Simulation summary

We ran r2SCAN+rVV10 shifted to the HSE06 gap on Ba3NdInS6 (space group No. 167) (remark: 4f levels left out) and found that its lowest photon energy with direct absorption coefficient α_dir ≥ 1 μm⁻¹ is 3.51 eV, its calculated absorption threshold measured from the band-gap energy is 0.15 eV, its lowest photon energy with direct absorption coefficient α_dir ≥ 10 μm⁻¹ is 3.69 eV, its α_dir(589 nm) is 0.00 per μm and its maximum theoretical PV efficiency for a 0.5-micrometer-thick absorber (direct absorption only) is 1.2 %. We ran r2SCAN shifted to the HSE06 gap on Ba2SrGa2O6 (space group No. 139) and found that its lowest photon energy with direct absorption coefficient α_dir ≥ 1 μm⁻¹ is 3.23 eV, its calculated absorption threshold measured from the band-gap energy is 0.58 eV, its lowest photon energy with direct absorption coefficient α_dir ≥ 10 μm⁻¹ is 4.73 eV, its α_dir(589 nm) is 0.00 per μm and its maximum theoretical PV efficiency for a 0.5-micrometer-thick absorber (direct absorption only) is 2.1 %. We ran r2SCAN+rVV10 shifted to the HSE06 gap on C20H14Br2 (space group P21/c) and found that its lowest photon energy with direct absorption coefficient α_dir ≥ 1 μm⁻¹ is 3.12 eV, its calculated absorption threshold measured from the band-gap energy is 0.01 eV, its lowest photon energy with direct absorption coefficient α_dir ≥ 10 μm⁻¹ is 3.14 eV, its α_dir(589 nm) is 0.00 per μm and its maximum theoretical PV efficiency for a 0.5-micrometer-thick absorber (direct absorption only) is 3.2 %. We ran r2SCAN+rVV10 shifted to the HSE06 gap on C14H13NOS (space group No. 4) and found that its lowest photon energy with direct absorption coefficient α_dir ≥ 1 μm⁻¹ is 4.36 eV, its calculated absorption threshold measured from the band-gap energy is 0.11 eV, its lowest photon energy with direct absorption coefficient α_dir ≥ 10 μm⁻¹ is 4.90 eV, its α_dir(589 nm) is 0.00 per μm and its maximum theoretical PV efficiency for a 0.5-micrometer-thick absorber (direct absorption only) is 0.0 %. When PbCd2ZnF8 (space group No. 10) is calculated with r2SCAN shifted to the HSE06 gap, the lowest photon energy with direct absorption coefficient α_dir ≥ 1 μm⁻¹ is 5.27 eV, the calculated absorption threshold measured from the band-gap energy is 0.35 eV, the lowest photon energy with direct absorption coefficient α_dir ≥ 10 μm⁻¹ is 5.47 eV, the α_dir(589 nm) is 0.00 per μm and the maximum theoretical PV efficiency for a 0.5-micrometer-thick absorber (direct absorption only) is 0.0 %. When C4H6N11NaO2 (space group No. 15) is calculated with r2SCAN+rVV10 shifted to the HSE06 gap, the lowest photon energy with direct absorption coefficient α_dir ≥ 1 μm⁻¹ is 4.29 eV, the calculated absorption threshold measured from the band-gap energy is 0.14 eV, the lowest photon energy with direct absorption coefficient α_dir ≥ 10 μm⁻¹ is 4.36 eV, the α_dir(589 nm) is 0.00 per μm and the maximum theoretical PV efficiency for a 0.5-micrometer-thick absorber (direct absorption only) is 0.0 %. When TlGeClF6 (space group No. 1) is calculated with r2SCAN shifted to the HSE06 gap, the lowest photon energy with direct absorption coefficient α_dir ≥ 1 μm⁻¹ is 2.97 eV, the calculated absorption threshold measured from the band-gap energy is 0.21 eV, the lowest photon energy with direct absorption coefficient α_dir ≥ 10 μm⁻¹ is 3.89 eV, the α_dir(589 nm) is 0.00 per μm and the maximum theoretical PV efficiency for a 0.5-micrometer-thick absorber (direct absorption only) is 5.1 %. When K3Pr2PmSe6 (space group No. 12) is calculated with r2SCAN+rVV10 shifted to the HSE06 gap (remark: 4f levels left out), the lowest photon energy with direct absorption coefficient α_dir ≥ 1 μm⁻¹ is 3.21 eV, the calculated absorption threshold measured from the band-gap energy is 0.58 eV, the lowest photon energy with direct absorption coefficient α_dir ≥ 10 μm⁻¹ is 3.33 eV, the α_dir(589 nm) is 0.00 per μm and the maximum theoretical PV efficiency for a 0.5-micrometer-thick absorber (direct absorption only) is 2.2 %. When Ni15Ti4O24 (space group P-3m1) is calculated with r2SCAN+U shifted to the HSE06 gap, the lowest photon energy with direct absorption coefficient α_dir ≥ 1 μm⁻¹ is 3.06 eV, the calculated absorption threshold measured from the band-gap energy is 0.27 eV, the lowest photon energy with direct absorption coefficient α_dir ≥ 10 μm⁻¹ is 3.76 eV, the α_dir(589 nm) is 0.00 per μm and the maximum theoretical PV efficiency for a 0.5-micrometer-thick absorber (direct absorption only) is 3.7 %. We ran r2SCAN+rVV10 shifted to the HSE06 gap on KYMgSe3 (space group Cmcm) and found that its lowest photon energy with direct absorption coefficient α_dir ≥ 1 μm⁻¹ is 3.43 eV, its calculated absorption threshold measured from the band-gap energy is 0.15 eV, its lowest photon energy with direct absorption coefficient α_dir ≥ 10 μm⁻¹ is 3.81 eV, its α_dir(589 nm) is 0.00 per μm and its maximum theoretical PV efficiency for a 0.5-micrometer-thick absorber (direct absorption only) is 1.5 %. We ran r2SCAN+U shifted to the HSE06 gap on Zn2MnO4 (space group No. 95) and found that its lowest photon energy with direct absorption coefficient α_dir ≥ 1 μm⁻¹ is 3.39 eV, its calculated absorption threshold measured from the band-gap energy is 0.10 eV, its lowest photon energy with direct absorption coefficient α_dir ≥ 10 μm⁻¹ is 3.79 eV, its α_dir(589 nm) is 0.00 per μm and its maximum theoretical PV efficiency for a 0.5-micrometer-thick absorber (direct absorption only) is 1.8 %. When C10H8Br2CdN2 (space group No. 50) is calculated with r2SCAN+rVV10 shifted to the HSE06 gap, the lowest photon energy with direct absorption coefficient α_dir ≥ 1 μm⁻¹ is 3.77 eV, the calculated absorption threshold measured from the band-gap energy is 0.44 eV, the lowest photon energy with direct absorption coefficient α_dir ≥ 10 μm⁻¹ is 4.81 eV, the α_dir(589 nm) is 0.00 per μm and the maximum theoretical PV efficiency for a 0.5-micrometer-thick absorber (direct absorption only) is 0.3 %. When Ag2UO2F4 (space group No. 12) is calculated with r2SCAN shifted to the HSE06 gap, the lowest photon energy with direct absorption coefficient α_dir ≥ 1 μm⁻¹ is 3.74 eV, the calculated absorption threshold measured from the band-gap energy is 0.12 eV, the lowest photon energy with direct absorption coefficient α_dir ≥ 10 μm⁻¹ is 3.92 eV, the α_dir(589 nm) is 0.00 per μm and the maximum theoretical PV efficiency for a 0.5-micrometer-thick absorber (direct absorption only) is 0.4 %. When RbTmS2 (space group No. 166) is calculated with r2SCAN+rVV10 shifted to the HSE06 gap (remark: 4f levels left out), the lowest photon energy with direct absorption coefficient α_dir ≥ 1 μm⁻¹ is 4.07 eV, the calculated absorption threshold measured from the band-gap energy is 0.83 eV, the lowest photon energy with direct absorption coefficient α_dir ≥ 10 μm⁻¹ is 4.10 eV, the α_dir(589 nm) is 0.00 per μm and the maximum theoretical PV efficiency for a 0.5-micrometer-thick absorber (direct absorption only) is 0.0 %. When K2BaCaCl6 (space group No. 14) is calculated with r2SCAN+rVV10 shifted to the HSE06 gap, the lowest photon energy with direct absorption coefficient α_dir ≥ 1 μm⁻¹ is 6.88 eV, the calculated absorption threshold measured from the band-gap energy is 0.10 eV, the lowest photon energy with direct absorption coefficient α_dir ≥ 10 μm⁻¹ is 7.40 eV, the α_dir(589 nm) is 0.00 per μm and the maximum theoretical PV efficiency for a 0.5-micrometer-thick absorber (direct absorption only) is 0.0 %. We ran r2SCAN+rVV10 shifted to the HSE06 gap on TlAgSeCl6 (space group No. 149) and found that its lowest photon energy with direct absorption coefficient α_dir ≥ 1 μm⁻¹ is 2.87 eV, its calculated absorption threshold measured from the band-gap energy is 0.21 eV, its lowest photon energy with direct absorption coefficient α_dir ≥ 10 μm⁻¹ is 3.06 eV, its α_dir(589 nm) is 0.00 per μm and its maximum theoretical PV efficiency for a 0.5-micrometer-thick absorber (direct absorption only) is 5.6 %. We ran r2SCAN shifted to the HSE06 gap on Ag2FeSiS4 (space group No. 7) and found that its lowest photon energy with direct absorption coefficient α_dir ≥ 1 μm⁻¹ is 2.93 eV, its calculated absorption threshold measured from the band-gap energy is 0.12 eV, its lowest photon energy with direct absorption coefficient α_dir ≥ 10 μm⁻¹ is 3.30 eV, its α_dir(589 nm) is 0.00 per μm and its maximum theoretical PV efficiency for a 0.5-micrometer-thick absorber (direct absorption only) is 4.6 %. We ran r2SCAN shifted to the HSE06 gap on In2SiClF5 (space group No. 107) and found that its lowest photon energy with direct absorption coefficient α_dir ≥ 1 μm⁻¹ is 4.27 eV, its calculated absorption threshold measured from the band-gap energy is 0.42 eV, its lowest photon energy with direct absorption coefficient α_dir ≥ 10 μm⁻¹ is 4.43 eV, its α_dir(589 nm) is 0.00 per μm and its maximum theoretical PV efficiency for a 0.5-micrometer-thick absorber (direct absorption only) is 0.0 %. When LuAgO2 (space group No. 194) is calculated with r2SCAN shifted to the HSE06 gap, the lowest photon energy with direct absorption coefficient α_dir ≥ 1 μm⁻¹ is 4.57 eV, the calculated absorption threshold measured from the band-gap energy is 1.03 eV, the lowest photon energy with direct absorption coefficient α_dir ≥ 10 μm⁻¹ is 4.86 eV, the α_dir(589 nm) is 0.00 per μm and the maximum theoretical PV efficiency for a 0.5-micrometer-thick absorber (direct absorption only) is 0.0 %. When Ag2BiF5 (space group No. 62) is calculated with r2SCAN shifted to the HSE06 gap + SOC, the lowest photon energy with direct absorption coefficient α_dir ≥ 1 μm⁻¹ is 4.43 eV, the calculated absorption threshold measured from the band-gap energy is 0.23 eV, the lowest photon energy with direct absorption coefficient α_dir ≥ 10 μm⁻¹ is 5.02 eV, the α_dir(589 nm) is 0.00 per μm and the maximum theoretical PV efficiency for a 0.5-micrometer-thick absorber (direct absorption only) is 0.0 %. We ran r2SCAN+rVV10 shifted to the HSE06 gap on Cs2B2S7 (space group No. 15) and found that its lowest photon energy with direct absorption coefficient α_dir ≥ 1 μm⁻¹ is 3.98 eV, its calculated absorption threshold measured from the band-gap energy is 0.11 eV, its lowest photon energy with direct absorption coefficient α_dir ≥ 10 μm⁻¹ is 4.56 eV, its α_dir(589 nm) is 0.00 per μm and its maximum theoretical PV efficiency for a 0.5-micrometer-thick absorber (direct absorption only) is 0.0 %. We ran r2SCAN+rVV10 shifted to the HSE06 gap on C12H16N2O2S (space group No. 2) and found that its lowest photon energy with direct absorption coefficient α_dir ≥ 1 μm⁻¹ is 4.82 eV, its calculated absorption threshold measured from the band-gap energy is 0.07 eV, its lowest photon energy with direct absorption coefficient α_dir ≥ 10 μm⁻¹ is 4.85 eV, its α_dir(589 nm) is 0.00 per μm and its maximum theoretical PV efficiency for a 0.5-micrometer-thick absorber (direct absorption only) is 0.0 %. When nickel phosphorus trisulfide (space group No. 12) is calculated with r2SCAN+rVV10 shifted to the HSE06 gap, the lowest photon energy with direct absorption coefficient α_dir ≥ 1 μm⁻¹ is 3.02 eV, the calculated absorption threshold measured from the band-gap energy is 0.08 eV, the lowest photon energy with direct absorption coefficient α_dir ≥ 10 μm⁻¹ is 3.12 eV, the α_dir(589 nm) is 0.00 per μm and the maximum theoretical PV efficiency for a 0.5-micrometer-thick absorber (direct absorption only) is 4.2 %. We ran r2SCAN shifted to the HSE06 gap on yttrium borate (space group No. 63) and found that its lowest photon energy with direct absorption coefficient α_dir ≥ 1 μm⁻¹ is 7.32 eV, its calculated absorption threshold measured from the band-gap energy is 0.24 eV, its lowest photon energy with direct absorption coefficient α_dir ≥ 10 μm⁻¹ is 7.78 eV, its α_dir(589 nm) is 0.00 per μm and its maximum theoretical PV efficiency for a 0.5-micrometer-thick absorber (direct absorption only) is 0.0 %. When C6H11N2O4P (space group C2221) is calculated with r2SCAN+rVV10 shifted to the HSE06 gap, the lowest photon energy with direct absorption coefficient α_dir ≥ 1 μm⁻¹ is 6.35 eV, the calculated absorption threshold measured from the band-gap energy is 0.09 eV, the lowest photon energy with direct absorption coefficient α_dir ≥ 10 μm⁻¹ is 6.61 eV, the α_dir(589 nm) is 0.00 per μm and the maximum theoretical PV efficiency for a 0.5-micrometer-thick absorber (direct absorption only) is 0.0 %. We ran r2SCAN shifted to the HSE06 gap on KNaSi2O5 (space group P21/c) and found that its lowest photon energy with direct absorption coefficient α_dir ≥ 1 μm⁻¹ is 6.75 eV, its calculated absorption threshold measured from the band-gap energy is 0.34 eV, its lowest photon energy with direct absorption coefficient α_dir ≥ 10 μm⁻¹ is 8.35 eV, its α_dir(589 nm) is 0.00 per μm and its maximum theoretical PV efficiency for a 0.5-micrometer-thick absorber (direct absorption only) is 0.0 %. When BaSrCoO4 (space group No. 11) is calculated with r2SCAN+U shifted to the HSE06 gap, the lowest photon energy with direct absorption coefficient α_dir ≥ 1 μm⁻¹ is 3.32 eV, the calculated absorption threshold measured from the band-gap energy is 0.03 eV, the lowest photon energy with direct absorption coefficient α_dir ≥ 10 μm⁻¹ is 3.78 eV, the α_dir(589 nm) is 0.00 per μm and the maximum theoretical PV efficiency for a 0.5-micrometer-thick absorber (direct absorption only) is 2.1 %. When C8H10N14O4 (space group P-1) is calculated with r2SCAN+rVV10 shifted to the HSE06 gap, the lowest photon energy with direct absorption coefficient α_dir ≥ 1 μm⁻¹ is 3.24 eV, the calculated absorption threshold measured from the band-gap energy is 0.35 eV, the lowest photon energy with direct absorption coefficient α_dir ≥ 10 μm⁻¹ is 3.34 eV, the α_dir(589 nm) is 0.00 per μm and the maximum theoretical PV efficiency for a 0.5-micrometer-thick absorber (direct absorption only) is 2.3 %. When C13H12AgN3O3 (space group No. 2) is calculated with r2SCAN+rVV10 shifted to the HSE06 gap, the lowest photon energy with direct absorption coefficient α_dir ≥ 1 μm⁻¹ is 3.28 eV, the calculated absorption threshold measured from the band-gap energy is 0.07 eV, the lowest photon energy with direct absorption coefficient α_dir ≥ 10 μm⁻¹ is 4.36 eV, the α_dir(589 nm) is 0.00 per μm and the maximum theoretical PV efficiency for a 0.5-micrometer-thick absorber (direct absorption only) is 1.9 %. We ran r2SCAN shifted to the HSE06 gap on RbK2CuF6 (space group No. 14) and found that its lowest photon energy with direct absorption coefficient α_dir ≥ 1 μm⁻¹ is 4.32 eV, its calculated absorption threshold measured from the band-gap energy is 0.00 eV, its lowest photon energy with direct absorption coefficient α_dir ≥ 10 μm⁻¹ is 5.20 eV, its α_dir(589 nm) is 0.00 per μm and its maximum theoretical PV efficiency for a 0.5-micrometer-thick absorber (direct absorption only) is 0.0 %. We ran r2SCAN shifted to the HSE06 gap on Fr2TiTe3O12 (space group No. 166) and found that its lowest photon energy with direct absorption coefficient α_dir ≥ 1 μm⁻¹ is 3.83 eV, its calculated absorption threshold measured from the band-gap energy is 0.56 eV, its lowest photon energy with direct absorption coefficient α_dir ≥ 10 μm⁻¹ is 4.19 eV, its α_dir(589 nm) is 0.00 per μm and its maximum theoretical PV efficiency for a 0.5-micrometer-thick absorber (direct absorption only) is 0.2 %. We ran r2SCAN+U shifted to the HSE06 gap on CsFeBP3O11 (space group No. 62) and found that its lowest photon energy with direct absorption coefficient α_dir ≥ 1 μm⁻¹ is 4.20 eV, its calculated absorption threshold measured from the band-gap energy is 0.05 eV, its lowest photon energy with direct absorption coefficient α_dir ≥ 10 μm⁻¹ is 4.39 eV, its α_dir(589 nm) is 0.00 per μm and its maximum theoretical PV efficiency for a 0.5-micrometer-thick absorber (direct absorption only) is 0.0 %.